Computed values

HfN(100) [Fm-3m] with a Ta4N5(001) [I4/m] overlayer was studied in r2SCAN+rVV10, where its separation work equals 3.97 J m⁻², its minimum interfacial distance equals 2.13 Å and its work function difference (Ta4N5 minus HfN) equals 0.758 eV.